Computed values

## a 6-atom W cluster on W(110), unreacted with the surface
r2SCAN+rVV10 results
remark: this method missed its lab check
energy of the heaped or upright form less the flat-lying form: 2.07 eV